First-principles data

With PBEsol, we obtain for substitutional Zr on the Hf site (Zr(Hf)) in ordered HfSnS3.5Te0.5 in Cm, no. 8 (sublattice concentration 1/4) a substitutional energy of 0.05 eV.